First-principles data

Compound, System, Functional, Remark, Result
CH3CH2I(ads) → C2H5(ads) + I(ads) on Mo(110) at a CH2CHCH2 precoverage of 2.7 nm⁻², 1.12 nm² cell, RPBE//rev-vdW-DF2, any barrier to entering the layer is left out, energy of the activated complex relative to the reactant in the gas phase 0.23 eV
V_O + F near the interface of a-HfO2 on a-SiO2, 2.7 Å into the amorphous HfO2 from interface 1, HSE06, one site in one model; includes a wider rearrangement of the stack; not checked against measurements, binding energy with respect to atomic F (positive = exothermic binding) at E_F = E_C of amorphous HfO2 6.94 eV